DFT results

r2SCAN+rVV10 shifted to the HSE06 gap gives Tl₂SrPuCl₈ (P2/m, monoclinic) a theoretical absorption onset relative to the band gap of 0.09 eV, a threshold energy for direct absorption of 10 per micrometer of 4.85 eV, a direct-transition absorption coefficient α(589 nm) of 3.8 per μm and a limiting efficiency of a 0.5-micrometre-thick solar cell based on the direct absorption spectrum of 27.5 %.
r2SCAN gives the 155Gd Mössbauer spectrum of GdMgAg2 (Fm-3m) a Gd isomer shift relative to the SmPd₃ source of 0.37 mm/s, a gadolinium nuclear quadrupole coupling e²Qq of -0.44 mm/s, a gadolinium electric field gradient (Vzz) of -0.99 ×10²¹ V/m² and a quadrupole asymmetry parameter for gadolinium of 0.00.
r2SCAN+U gives Mg₂Ni₂Ta₂O₉ (P-3c1, trigonal) a DOS effective mass md* of the conduction band of 12 m₀, an effective density of states in the conduction band at 300 K of 1.1e+21 cm⁻³, an energy offset of the next same-spin conduction band of 0.00 eV, an effective mass of holes of 7.0 m₀, a valence-band density-of-states effective mass of 9.3 m₀ and a hole effective density of states (Nv) at 300 K of 7.1e+20 cm⁻³.
r2SCAN predicts that Nb3Te2 (P21/m) has a theoretical Eg of 0.0 eV.